Calculated properties

LAK ΔSCF on r²SCAN geometries gives a Hf atom (bonded to 6 O at 1.96 to 2.23 Å; 3.0 Å into the monoclinic HfO2(010) from the electrode's outer plane) in a stack of (010)-oriented monoclinic HfO2 between two (001)-oriented TiN electrodes with O added at an areal density of 7.5 nm⁻² (remark: atoms' shifts narrowly missed their lab check; one small model of the interface; the oxide's binding energies are probably too high) a difference of the Hf 4f binding energy from that of gaseous HfF4 (the solid's counted from the Fermi level, and the gas's from the vacuum level) of -8.76 eV.